Calculated properties

ABC-type thermal ALD of Rh on Rh(111) (A = RhCl3, B = O2, C = NH3), doses: 10 Pa for 2 s then 100 Pa for 10 s then 100 Pa for 10 s, with 5 s purges by a mean-field microkinetic model on RPBE//rev-vdW-DF2 (worse than guessing on published processes) (remark: this model missed its lab check; unlimited, CVD-like growth from an endless supply of gas, with solid RhO2 favoured) -> net per-cycle Rh growth at 300 °C 0.25 atoms/nm²